DFT results

Task: estimate the HSE result for In₂Ga₂Sb₃As [P4mm, #99] (remark: doubtful: the cell and its end members may not have kept one structure).
Answer: energy relative to the composition-weighted average of InGaSb₂ and InGaAs₂ in their P4/nmm forms 12.16 meV atom⁻¹

Task: estimate the DFT-LDA result for InGaSbAs [P4/nmm, #129] (remark: doubtful: it includes the strain energy of another functional's geometry).
Answer: energy relative to the composition-weighted average of InGaSb₂ and InGaAs₂ in their P4/nmm forms 0.203 meV atom⁻¹

Task: estimate the r²SCAN+SOC result for In₂Ga₂SbAs₃ [P4mm, #99] (remark: doubtful: the cell and its end members may not have kept one structure).
Answer: energy relative to the composition-weighted average of InGaSb₂ and InGaAs₂ in their P4/nmm forms 3.974 meV atom⁻¹